crystal  space group  system  functional  result
Al1 La5 Zn4  P4/mmm, tetragonal  (101) face, 10.9 Å slab  r2SCAN  density of states within about 0.2 eV of the Fermi level 0.880 states/eV per atom
B2 Cs1 O6 Ta1  Pmn2₁, orthorhombic  S at the O position (site 1 of 4), substituted fraction x = 1/24  SCAN+rVV10  calculated widest gap near the Fermi level 3.107 eV; calculated gap between filled and empty levels 3.107 eV
C6 N6 Na1 Pt1 Rb1  P312, trigonal  -  PBEsol  static permittivity 3.7
Ag2 Pd3 Pt1  P2₁/m, monoclinic  (001) face, 8.4 Å slab  HSE06  density of states within about 0.2 eV of the Fermi level 0.603 states/eV per atom